Simulation summary

| formula | case | theory | shortest Ti-Rh distance from the solute [Å] | Bader charge of the Ti solute [e] | Voronoi volume of the Ti solute [Å³] |
|---|---|---|---|---|---|
| Ti at the Σ5 (210)[001] symmetric tilt grain boundary in fcc Rh | most stable site, one solute atom per 0.81 nm² | DFT (r2SCAN) | 2.55 | 1.55 | 13.7 |